Computed values

Formula  Space group  System  Functional  Remark  Result
Ru5Co7  P3m1  -  DFT-PBEsol  -  average DOS within approximately ±0.4 eV of the Fermi level 1.117 states/eV per atom; spin polarization near the Fermi level -15.59 %; maximum site-projected spin moment 1.681 μB
MoPt3Cu2  P4/mmm  -  DFT (r2SCAN)  -  lattice parameter a 2.774 Å; c-axis lattice parameter 10.96 Å; ρ 15.92 g/cc; mean distance to the closest neighbouring atom 2.660 Å; average distance between Mo and its 12 nearest neighbours 2.751 Å
Ti₃RhCo₄Ir₄ intermetallic  P2/m, #10  -  DFT (r2SCAN)  doubtful: two programs disagree under PBEsol  average volume per atom 13.4 Å^3/atom
Ga4Si2SeS  I-4  -  vdW-DF2  -  average volume per atom 25.0 Å^3/atom
Ga₄N₃P  I4̄2m, #121  neutral N vacancy (V_{N}) (site 2 of 2), 32-atom simulation cell, with respect to the elemental phases  SevenNet-0 (machine-learned potential)  -  formation energy 1.34 eV
Cs₂FeF₄ (cesium iron fluoride)  I4/mmm, #139  -  hybrid DFT (HSE06)  -  lattice parameter a 4.392 Å; c-axis lattice parameter 14.49 Å; ρ 4.726 g/cc; mean distance to the closest neighbouring atom 2.343 Å; average distance between Fe and its 6 nearest neighbours 2.126 Å
Ca₃Ag₂Al₉ intermetallic  C2/m, #12  Sn substitutional on Al (Sn_{Al}) (8-fold site), sublattice concentration 1/18  DFT-PBEsol  -  substitution energy -0.04 eV
Zr₃HfS₆Se₂  P2/m, #10  Ta substitutional on Zr (Ta_{Zr}) (site 3 of 3), sublattice concentration 1/6  TASK  doubtful  calculated largest Eg near the Fermi energy 0.638 eV